{"formula": "MgO", "case": "complex of the Mg vacancy and Mg-site Na, charge -1, spin 1, about C2v symmetry, nucleus: Mg with 6 O at 2.02 to 2.16 Å, 2.02 Å from the atom with the most spin, mean of 2 alike", "xc": "HSE06 hybrid DFT", "remark": "the isotropic part lacks core polarization", "smallest-magnitude principal value of the ²⁵Mg hyperfine tensor [MHz]": 1.18, "²⁵Mg A-tensor eigenvalue ranked second by absolute value [MHz]": 1.65, "²⁵Mg principal hyperfine coupling constant of largest magnitude [MHz]": 1.67}